tetragonal CsRu6Al4As2 (#123); DFT (r2SCAN); mass density 7.15 g cm⁻³; signed distance to the hull of all other phases (positive above) 110 meV/atom; cohesive energy 5.02 eV atom⁻¹; Fermi-level density of states 0.73 per eV per atom
monoclinic Ti5Sn17O38(AsO6)(AsO4) (#5); r2SCANh; mass density 6.35 g cm⁻³
TlCu3S2 (P-3m1); r2SCAN+rVV10; mass density 5.77 g cm⁻³; signed distance to the hull of all other phases (positive above) 56 meV/atom; cohesive energy 3.72 eV atom⁻¹
tetragonal Ba2CaLaRu2Ta2O12 (#134); DFT (r2SCAN); mass density 7.77 g cm⁻³; cohesive energy 6.41 eV atom⁻¹; Fermi-level density of states 0.288 per eV per atom
BaSc2TeSe3 (Cmcm); DFT (r2SCAN); mass density 5.10 g cm⁻³; cohesive energy 4.84 eV atom⁻¹
tetragonal AgPdIn2Te4 (#121); r2SCAN+rVV10; mass density 6.17 g cm⁻³; signed distance to the hull of all other phases (positive above) 110 meV/atom; cohesive energy 3.14 eV atom⁻¹; Fermi-level density of states 0.60 per eV per atom
tetragonal Cu2MgSiTe4 (#121); r2SCAN+rVV10; mass density 5.23 g cm⁻³; signed distance to the hull of all other phases (positive above) 25 meV/atom; cohesive energy 3.43 eV atom⁻¹
tetragonal CaY4Mg3Al4Hf4O24 (#82); DFT (r2SCAN); mass density 5.75 g cm⁻³; signed distance to the hull of all other phases (positive above) 39 meV/atom; cohesive energy 6.84 eV atom⁻¹